Within PET-MAD-S 1.6 (machine-learned potential), La2CF2 in P-3m1, No. 164 is found to have a B_0 of 93 GPa.

Within r2SCAN meta-GGA, AgCu2AsS4 in Pmn21 is found to have a maximum zone-centre vibrational frequency of the computational cell of 365.6 cm^-1.

Within r2SCAN meta-GGA, YBS3 in C2/m, No. 12 is found to have a lowest zone-center optical phonon frequency (negative if imaginary) of 104.2 cm^-1.

Within HSE06 hybrid DFT, ScGaN2 in Amm2 (on the lattice of ScInN2) is found to have a ⟨d_NN⟩ of 2.148 Å and a mean Ga-site bond distance (CN = 6) of 2.266 Å.

Within PBEsol+DMFT, TiNi2In in Fm-3m is found to have a largest local d moment surviving at long times in the paramagnet of 0.147 μ_B, a max. d-shell μ_inst of 1.617 μ_B and a m*/m_band of 1.341.

the Ru-Rh-Al compound Ru5RhAl6 in P4/mmm, No. 123 was studied in DFT (PBEsol), where its N(E) within ~0.4 eV of E_F equals 0.661 states/eV per atom, its Hill shear modulus equals 115.5 GPa, its E_VRH equals 294.6 GPa, its C11 equals 344.1 GPa, its C12 equals 155.7 GPa and its C13 equals 154.9 GPa.

the Mg-Pd-Cu compound MgPd2Cu in P4/mmm, No. 123 was studied in TPSS, where its N(E) within ~0.2 eV of E_F equals 0.211 states/eV per atom and its ⟨v_F⟩ equals 7.864 10⁵ m/s.

Within DFT (PBEsol), Cu2Al2SO3 in Pm is found to have an average volume per atom of 11.1 A^3/atom.

W in Pm-3n (+2.4% biaxial strain in the (110) plane) was studied in DFT-LDA, where its N(E) within ~0.2 eV of E_F equals 0.335 states/eV per atom, its strain-induced change in total energy equals 28.88 meV per atom and its direction-averaged in-plane stress σ_ip (positive for tension) equals 12.02 GPa.

K2Ga2GeO6 in C2/m (at 9 GPa) was studied in HSE06 hybrid DFT, where its calculated band gap equals 5.71 eV.

Within r2SCAN meta-GGA, ordered Mg1.75Zn0.25Sn in P-43m, No. 215 is found to have an average volume per atom of 25.2 A^3/atom.

ordered Ta0.5Nb0.5Mo4 in P-1, No. 2 was studied in DFT (PBEsol), where its N(E) within ~0.4 eV of E_F equals 0.520 states/eV per atom, its Hill shear modulus equals 120.3 GPa, its E_VRH equals 313.3 GPa, its maximum zone-centre vibrational frequency of the computational cell equals 267.3 cm^-1, its mixing energy relative to TaMo4 and NbMo4 in the I4/m structure equals 0.069 meV per atom and its ν_VRH equals 0.302.

Within vdW-DF3-opt1, the Ba-Pt-In-Sn compound BaPtInSn2 in Imm2, No. 44 is found to have an average volume per atom of 26.6 A^3/atom.

the cadmium yttrium silicide Cd2YSi2 in I4/mmm, No. 139 was studied in TPSS, where its calculated band gap equals 0.00 eV.

Mg4HgS2Se3 in R3m, No. 160 was studied in r2SCAN meta-GGA, where its lowest zone-center optical phonon frequency (negative if imaginary) equals 22.60 cm^-1.

GaBrI2 in C2/m, No. 12 (pressure: 4.5 GPa) was studied in HSE06+D3, where its lattice parameter a equals 12.35 Å, its cell parameter along the b axis equals 6.828 Å, its unit cell dimension c equals 7.683 Å, its density equals 5.247 g/cm³, its ⟨d_NN⟩ equals 2.445 Å and its minimum first-shell distance around I equals 2.442 Å.

Within SCAN, the Sr-Ca-Mg-Ga compound Sr3CaMg6Ga2 in R3m, No. 160 is found to have a calculated band gap of 0.00 eV.

Within mBEEF, the gold tantalum fluoride AuTaF6 in P42/mcm, No. 132 (remark: doubtful) is found to have a direction-averaged hole mass m_h (harmonic mean) of 2.705 m_e.

Within DFT (PBEsol), the lead mercury tin selenide Pb2HgSn3Se6 in C2/m, No. 12 (-3% [010] uniaxial strain, lateral dimensions fixed) is found to have a strain-induced change in total energy of 4.741 meV per atom and a uniaxial stress (+ tensile, − compressive) of -1.960 GPa.

CuAgB2S2Se2 in C2, No. 5 ((010) biaxial strain, ε = +0.8%) was studied in DFT (PBEsol), where its static dielectric constant ε_0 equals 10.8.

Within DFT-LDA, 2H delafossite YCuO2 is found to have an average volume per atom of 14.6 A^3/atom.

Ir2Au in Fd-3m (on the lattice of Ni2Au) was studied in r2SCAN meta-GGA, where its N(E) within ~0.2 eV of E_F equals 1.203 states/eV per atom, its orientationally averaged unscreened plasma frequency equals 5.185 eV and its ρ × λ (directional average) equals 6.133 10⁻¹⁶ Ω m².

Within r2SCAN+D3(BJ), BS in P-3m1, No. 164 is found to have a calculated minimum direct energy gap of 3.449 eV.

Within HISS+SOC, δ-HfN ([111] axis strained uniaxially by -2.4%) is found to have a calculated band gap of 0.00 eV. When unstrained HfN (Fm-3m) is measured, the band gap is 0 eV (a metal, no gap).